Formula; Space group; System; Functional; Remark; net magnetic moment μ [μB per atom]
USn; R-3m; +1.6% uniaxial strain along [0001]; HSE06; doubtful: it relaxed to a cell whose proportions differ from the given one's by over 8%; 1.1
tetragonal Rb3MnO4; I-42m, tetragonal; on the lattice of K3MnO4; PBEsol+U; -; 0.2